Simulation summary

r2SCAN run on Hf2Ti2CN3 [#164], cell parameters taken from Hf2Zr2CN3 finished: resistivity at 300 K = 60.8 μΩ cm
r2SCAN run on rutile-type ZrO2 [P42/mnm], at 4 GPa finished: lattice constant a = 4.834 Å, lattice constant c = 3.249 Å, density = 5.391 g/cm³, mean distance to the nearest neighbour = 2.089 Å, shortest distance from O to its first shell of neighbours = 2.089 Å, longest distance from O to its first shell of neighbours = 2.099 Å [measured: ZrO2 (monoclinic, P21/c) at ambient pressure: density = 5.83 g/cm³ (theoretical density)]
HSE06 run on CaYIr4 [F-43m] finished: formation energy = -0.68 eV per atom
r2SCAN run on HfIrGe2 [P4/nmm] finished: lowest optical phonon at the zone centre (negative if imaginary) = 82.10 cm⁻¹